DFT results

LiLa3CdO6 (R-3c, #167) by r2SCAN -> volume 13.6 Å³/atom
LiAl5S8 (F-43m, #216), treated as non-magnetic by r²SCAN+rVV10 -> volume 17.7 Å³/atom
NiCu6Ge (P4/mmm, #123) by HSE06 -> volume 12.1 Å³/atom
K2MgSi (P63/mmc, #194) by r2SCAN -> volume 32.2 Å³/atom
HfZr4Ge3 (I4/mcm, #140) by r2SCAN -> volume 19.5 Å³/atom
PbHf2Ge9O24 (P-31m) by r2SCAN -> volume 10.1 Å³/atom
N-melilite (Y2Si3O3N4) by PBEsol -> volume 11.7 Å³/atom
ordered Sr0.5Ca0.5TiO3 (Pmn21, #31) by HSE06 -> volume 11.5 Å³/atom
L21 ScNi2Al by r2SCAN -> volume 13.5 Å³/atom
TiCu6Ga6 (Immm, #71) by r2SCAN -> volume 13.6 Å³/atom
IrPtZn2 (P4/mmm, #123) by revTPSS -> volume 13.6 Å³/atom
Li6LaYAs4 (P-3m1, #164) by optB86b-vdW -> volume 18.1 Å³/atom
CsRu4Ga2Sb2 (P4/mmm, #123) by PBEsol -> volume 20.7 Å³/atom
Co8(IO3)(SO4)7F (Pm) by r²SCAN+U -> volume 11.7 Å³/atom
NiPd2Pt2 (I4/mmm, #139) by r2SCAN -> volume 14.3 Å³/atom
SrHfN2 (Pna21) by r2SCAN -> volume 18.1 Å³/atom
Ti3CuC2 (P63/mmc), no spin by r2SCAN -> volume 12.0 Å³/atom
TiAs2O5 (P21, #4) by HSE06 -> volume 21.2 Å³/atom
Cu2NiAl (Pmma) by r2SCAN -> volume 11.7 Å³/atom
Rb2HgH4 (Fddd, #70) by r2SCAN -> volume 21.9 Å³/atom
Be2GaSi2N5 (Cc, #9) by LAK -> volume 9.0 Å³/atom
CsRbNa2HfO4 (Ima2, #46) by r²SCAN+rVV10 -> volume 19.1 Å³/atom
YB3O6 (P-1, #2) by r²SCAN+rVV10 -> volume 10.1 Å³/atom
Al2(CN2)3 (R-3c, #167) by HSE06 -> volume 10.7 Å³/atom